DFT results

Crystal, System, Functional, Remark, Result
SiH2N(CH3)2 adsorbate on Mo(321), -, rev-vdW-DF2, -, shortest bond from adsorbate N to surface Mo 2.45 Å; shortest bond from adsorbate Si to surface Mo 2.47 Å; shortest bond from adsorbate H to surface Mo 1.89 Å; longest C-N bond length within the adsorbate 1.48 Å; N-Si bond length within the adsorbate 1.85 Å; longest Si-H bond length within the adsorbate 1.68 Å
AlN(10-10) surface with one NH2 bonded to each topmost Al atom and one H to each topmost N atom, "reaction N-AlMe2* + NH2 → N-AlMe(CH2)* + NH3 (hydrogen abstraction by a radical; following N-H* + AlMe3 → N-AlMe2* + CH4; the grafted Al is bonded to one N and one NH2 of the surface), computational cell spanning 0.93 nm^2", HSE06-D3(BJ)//r2SCAN+rVV10, not checked against measurements, "activation barrier (from the adsorbed state) 0.20 eV; transition-state energy (relative to the separated reactants) 0.03 eV; reverse barrier (from the adsorbed products) 0.73 eV; overall barrier (largest rise from any state to a later one, desorption included) 0.20 eV"
a-Si4O5N2, "reaction Si-N + H2O → Si-OH + H-N of one molecule with one Si-N bond, single representative site, d(Si–N) = 1.73 Å, attacked Si coordination: 2 O + 2 N, leaving N coordination: 3 Si, ∠Si–N–Si = 131° and 131° to the breaking bond", r2SCAN+rVV10, a learned potential made the glass, zero-point correction to the energy of the molecule beside the bond before it reacts (relative to the free gas and the empty glass) 0.10 eV
"near-interface Si dangling bond backed by three Si, HfO2 on Si(001)", "0.6 Å into the Si from interface 1, the upper (001) face of Si against HfO2, total charge +1, reaction: Si-H + H in a bond of the channel → bare Si + H2", r2SCAN meta-GGA, one path at one site in one model; the same calculation in HSE06 missed its lab check, "energy of the initial state relative to the neutral dangling bond alone, H2 in the gas and a hole at the valence edge of Si -0.29 eV; energy of the transition state relative to the neutral dangling bond alone, H2 in the gas and a hole at the valence edge of Si 2.08 eV; energy of the final state relative to the neutral dangling bond alone, H2 in the gas and a hole at the valence edge of Si 0.33 eV"